At the r2SCAN level, AgTeO4 (space group P21/c) shows a calculated bandgap of 0.19 eV.

At the r²SCAN+rVV10 level, lead chlorobromide (space group Pnma, No. 62) shows a calculated bandgap of 3.87 eV.

At the r2SCAN level, rorisite (CaClF) (space group P4/nmm) shows a calculated bandgap of 6.28 eV.

Experimentally, GaAs (phase not stated) has a band gap of 1.42 eV (crystalline material). According to r2SCAN, SC16 GaAs (space group Pa-3) has a calculated bandgap of 0.00 eV.

According to r2SCAN, BaY2ZnO5 (barium yttrium zinc oxide) (space group Pnma, No. 62) has a calculated bandgap of 3.67 eV.

According to r2SCAN, Tl3AsO4 (space group P63) has a calculated bandgap of 2.88 eV.

According to r²SCAN+rVV10, Ba2SiTe2S2 (space group P2_1/m, No. 11) has a calculated bandgap of 1.85 eV.

At the r2SCAN level, TlBSe3 (space group Cc, No. 9) shows a calculated bandgap of 1.15 eV.

According to r2SCAN, BaAgB3S6 (space group Cc, No. 9) has a calculated bandgap of 2.59 eV.

In the lab, YMo6S8 (R-3) shows a band gap of 0 eV (a metal, no gap). According to r2SCAN, Chevrel-phase YMo6S8 has a calculated bandgap of 0.00 eV.

At the r2SCAN level, BaY3(BO3)4 (space group R32) shows a calculated bandgap of 0.00 eV.

According to r²SCAN+rVV10, IrSbS4 (space group C2/m) has a calculated bandgap of 1.20 eV.

At the r2SCAN level, La4O4Se2S (space group Amm2, No. 38) shows a calculated bandgap of 1.96 eV.

According to r2SCAN, Sr2Hf3O8 (space group C2/m) has a calculated bandgap of 4.85 eV.

At the r²SCAN+rVV10 level, tin(II) chloride fluoride (space group Pnma, No. 62) shows a calculated bandgap of 3.61 eV.

At the r2SCAN level, Li9NS3 (space group Pm-3m, No. 221) shows a calculated bandgap of 2.95 eV.

According to r²SCAN+rVV10, Ba2MnS3 (barium manganese sulfide) (space group Pnma, No. 62) has a calculated bandgap of 1.97 eV.

According to r2SCAN, K2NiF4-type potassium tetrafluorozincate has a calculated bandgap of 5.10 eV.

According to r2SCAN, CaAl2As2O7 (space group R32) has a calculated bandgap of 4.69 eV.

At the r²SCAN+rVV10 level, Ba2MgP2 (barium magnesium phosphide) (space group Cmc2_1, No. 36) shows a calculated bandgap of 1.20 eV.

According to r2SCAN, YBi12O20 (space group I23) has a calculated bandgap of 0.00 eV.

At the r2SCAN level, Sr6GaRu2O12 (strontium gallium ruthenium oxide) (space group C2/m, No. 12) shows a calculated bandgap of 0.00 eV.

At the r2SCAN level, Ruddlesden-Popper SrLa2Al2O7 (space group I4/mmm) shows a calculated bandgap of 3.31 eV.

According to r2SCAN, Ba5Ru2O10 (barium ruthenium oxide) (space group C222_1, No. 20) has a calculated bandgap of 1.39 eV.

At the r²SCAN+U level, Ba3Ta2VO9 (barium tantalum vanadium oxide) (space group P-3m1, No. 164) shows a calculated bandgap of 1.29 eV.

According to r2SCAN, ordered ScSe0.2S0.8 (space group R-3m, No. 166) has a calculated bandgap of 0.00 eV.

According to r2SCAN, Na2Dy2B2TeO10 (space group P21/c) (remark: 4f levels left out) has a calculated bandgap of 3.88 eV.

According to r2SCAN, FrY3F10 (space group Fm-3m) has a calculated bandgap of 7.83 eV.

At the r²SCAN+rVV10 level, MgSb4Te7 (space group P-3m1, No. 164) shows a calculated bandgap of 0.43 eV.

At the r2SCAN level, La2Bi2Ti3O12 (lanthanum bismuth titanium oxide) (space group Fmm2, No. 42) shows a calculated bandgap of 2.54 eV.

At the r2SCAN level, NaLiB2N2H10 (space group P-1, No. 2) shows a calculated bandgap of 4.60 eV.

When BiSeBr (Pnma) is measured, the optical gap is 1.54 eV (light polarised E perpendicular to c). According to r²SCAN+rVV10, bismuth selenobromide (space group Pnma, No. 62) has a calculated bandgap of 1.87 eV.